DFT results

PbSc₂B₂O₇ (R32) | LDA (remark: doubtful) | electron band mass: 1.92 m₀
NiO (R-3m) | GGA-PBEsol | lattice constant a: 2.925 angstrom | cell parameter along the c axis: 7.077 angstrom | theoretical density: 7.098 g/cm³ | average nearest-neighbor distance ⟨d_NN⟩: 2.060 angstrom; vs expt.: a = 4.18 Å (NaCl type, rhombohedrally distorted), density 6.79 g/cm³ (trigonal, 296 K, X-ray density)